Calculated properties

crystal	functional	remark	log10 of the forward rate coefficient in s⁻¹ at 200 °C	log10 of the forward rate coefficient in s⁻¹ at 300 °C	log10 of the forward rate coefficient in s⁻¹ at 400 °C	base-10 logarithm of the per-site reverse rate constant in s⁻¹ at 300 °C and unit coverages
CH3CH2C(O)CCCHCHCH(a) → CH3CH2C(O)CCCHCHC(a) + H(a) on the Mo(321) facet	harmonic transition-state theory on RPBE//rev-vdW-DF2	-	8.0	8.8	9.4	3.0
the reaction cyclo[C(CC)CCCHCHCH]* → cyclo[CCCCHCHCH]* + C2* on Ru(10-15)	harmonic transition-state theory on rev-vdW-DF2	this method missed its lab check on barriers	-0.3	2.2	3.9	1.7